| compound | system | functional | remark | specific resistance [fΩ m²] | mean electron reflection probability [%] | Landauer conductance per area [×10¹⁵ S/m²] |
|---|---|---|---|---|---|---|
| boundary in a bicrystal of WC-type TaN twinned on (50-54) | - | r2SCAN + Landauer transport | this method missed its lab check on pure metals' clean boundaries; a lower structure may exist; sensitive to the cell, as the crystal has few channels; may not be converged | 82.9 | 72.4 | 0.008735 |
| L12 Al3Sc(111) / one sheet of h-BN / L12 Al3Sc(111) junction | listed from the bottom up, matched at 3:16:3 surface cells, each crystal's close-packed rows turned from the last one's by 30° then 30°, the two leads aligned, taking the sheet's zigzag rows | r2SCAN + Landauer transport | this method missed its lab check on sharp joins of pure metals; an idealized interface | 31.8 | 94.5 | 0.02977 |